Calculated properties

Compound, Symmetry, Theory, Result
NaAs, P21/c, r²SCAN, m_h* (2° from c) 0.96 m_e; hole effective mass along the b axis 1.9 m_e; hole effective mass m_h* at 2° from the (100) normal 3.1 m_e
Li3LaAs2, P-3m1, r²SCAN, m_h* (ab plane) 1.2 m_e; m_h* along c 0.25 m_e
HgPoI, C2/m, r2SCAN+rVV10, hole effective mass along the b axis 0.14 m_e; m_h* along [101] 0.90 m_e; m_h* (25° from c) 4.7 m_e
LiAuCm4O8, Cmmm, r²SCAN, hole effective mass along [100] 1.8 m_e; m_h* along c 1.8 m_e
FrLiZnPo2, I-4m2, r2SCAN+rVV10, m_h* (ab plane) 0.56 m_e; m_h* along c 2.8 m_e
K3Sm2SbTe6, C2/m, r2SCAN+rVV10, m_h* (3° from a) 0.93 m_e; hole effective mass along the b axis 1.0 m_e; effective hole mass along a direction tilted 3° from the normal to the a–b plane 10 m_e
Y2MnHfO6 (yttrium manganese hafnium oxide), P21/c, r2SCAN+U, m_h* (2° from a) 6.0 m_e
Cs2ReBr2Cl4, I4/mmm, r2SCAN+rVV10, m_h* (ab plane) 3.3 m_e; m_h* along c 46 m_e
Na2Fe3Cl8 (sodium iron chloride), R-3, r2SCAN+U, m_h* (ab plane) 12 m_e
Rb3Hg2Br5Cl2, I4/mmm, r2SCAN+rVV10, m_h* (ab plane) 0.44 m_e
Ba2H2Se, P-3m1, r2SCAN+rVV10, m_h* (ab plane) 0.64 m_e; m_h* along c 1.3 m_e
Ga2S3 (gallium sulfide), R-3m, r2SCAN+rVV10, m_h* (ab plane) 2.9 m_e; m_h* along c 0.36 m_e
KHgP3O9, P212121, r²SCAN, hole effective mass along [100] 4.3 m_e; m_h* along c 19 m_e; hole effective mass along the b axis 31 m_e
Cs-Al-Bi compound Cs3Al2Bi3, P21/m, r2SCAN+rVV10, m_h* along c 0.83 m_e; hole effective mass along the b axis 0.94 m_e; hole effective mass along a* 9.1 m_e
KInAl2Cl8 (potassium indium aluminum chloride), R-3, r2SCAN+rVV10, m_h* (ab plane) 7.8 m_e; m_h* along c 42 m_e
KBiCrCl6 (potassium bismuth chromium chloride), C2/c, r2SCAN+U+rVV10, m_h* (3° from a) 9.3 m_e
Y2NiRuO6, P21/c, r2SCAN+U, hole effective mass along the b axis 1.6 m_e; effective hole mass along a direction tilted 13° from the normal to the a–b plane 3.9 m_e; m_h* (13° from a) 9.0 m_e
ZnMnCl4, P2/m, r2SCAN+U+rVV10, hole effective mass along the b axis 1.2 m_e; m_h* along c 19 m_e
K2Li3GaO4 (potassium lithium gallium oxide), P21/c, r²SCAN, m_h* (5° from c) 1.4 m_e; hole effective mass m_h* at 5° from the (100) normal 8.2 m_e; hole effective mass along the b axis 13 m_e
SrCaIn4O8, R3m, r²SCAN, m_h* (ab plane) 8.9 m_e; m_h* along c 6.6 m_e
Fe2InO4 (iron indium oxide), Cm, r2SCAN+U, hole effective mass along the b axis 3.0 m_e; m_h* along c 5.4 m_e
Rb2Th(BO3)2, R-3m, r²SCAN, m_h* (ab plane) 2.0 m_e; m_h* along c 45 m_e
C8H7EuO9S, P-1, r2SCAN+rVV10, m_h* (6° from c) 10 m_e; effective mass of holes at an angle of 26° to [110] 38 m_e
CaVSiO5, C2/c, r2SCAN+U, hole effective mass m_h* at 7° from the (100) normal 2.1 m_e; hole effective mass along the b axis 16 m_e; m_h* (7° from c) 19 m_e
ErOCl, R-3m, r2SCAN+rVV10, m_h* (ab plane) 3.4 m_e; m_h* along c 1.7 m_e
Cs3BaGe2Br9, P-3m1, r2SCAN+rVV10, m_h* (ab plane) 0.41 m_e; m_h* along c 0.50 m_e
BaGa2Te2Se2, Cccm, r2SCAN+rVV10, m_h* along c 0.34 m_e; hole effective mass along [100] 0.99 m_e; hole effective mass along the b axis 8.2 m_e
Bi2Si2O7, C2/m, r²SCAN, hole effective mass along the b axis 0.73 m_e; hole effective mass m_h* at 15° from the (100) normal 0.97 m_e; m_h* (15° from c) 2.2 m_e
Ag3CuCl8 (silver copper chloride), C2/m, r2SCAN+rVV10, m_h* along c 1.6 m_e; hole effective mass along the b axis 2.1 m_e
TaAsO4, Pc, r²SCAN, effective mass of holes at an angle of 4° to [10−1] 0.75 m_e; effective mass of holes at an angle of 3° to [101] 1.9 m_e; hole effective mass along the b axis 8.4 m_e
C8H8Br2CdN2S2, P-1, r2SCAN+rVV10, m_h* (21° from a) 4.2 m_e; effective mass of holes at an angle of 16° to [111] 5.3 m_e; effective mass of holes at 13° to the b-axis 21 m_e
Li2CdGeF8, Cmmm, r²SCAN, hole effective mass along the b axis 0.79 m_e; m_h* along c 3.5 m_e